{"compound": "Mn4GaAl5", "space_group": "C2/m", "method": "WC", "computed band-gap energy [eV]": 0.00}
{"compound": "K2Sr2STe2", "space_group": "Immm", "method": "DD-r2SCANH", "computed band-gap energy [eV]": 3.39}
{"compound": "TiRuRhZn(110)", "space_group": "F-43m", "system": "4.3 Å film", "method": "HSE", "computed band-gap energy [eV]": 0.00}
{"compound": "CsTiSeS2(100)", "space_group": "P-1", "system": "21.5 Å film", "method": "GAM", "computed band-gap energy [eV]": 0.85}
{"compound": "BaLaNO(11-20)", "space_group": "R3m", "system": "9.4 Å film", "method": "HSE", "computed band-gap energy [eV]": 1.55}
{"compound": "ordered In0.5Ga0.5S(010)", "space_group": "P2_1/m", "system": "7.3 Å film", "method": "GGA-PBEsol", "computed band-gap energy [eV]": 1.53}
{"compound": "GaGeSe", "space_group": "R-3m", "system": "ultrathin sheet, 2 layers", "method": "HISS", "computed band-gap energy [eV]": 1.58}
{"compound": "LiAuH2", "space_group": "R-3m", "system": "(11-20) surface, 7.8 Å film", "method": "r²SCAN", "computed band-gap energy [eV]": 1.41}
{"compound": "ZrAgAl(100)", "space_group": "Cmcm", "system": "9.3 Å film", "method": "GGA-PBEsol", "computed band-gap energy [eV]": 0.00}
{"compound": "ScZr4N5", "system": "(110)-oriented slab, about 10 Å thick ({210} on the underlying cubic axes)", "method": "GGA-PBEsol", "computed band-gap energy [eV]": 0.00}
{"compound": "Rb2SrZn2Se4", "space_group": "C2/m", "method": "HLE16", "computed band-gap energy [eV]": 2.92}
{"compound": "Y6Sb5Se(010)", "space_group": "C2/m", "system": "12.8 Å film", "method": "HSE", "computed band-gap energy [eV]": 0.00}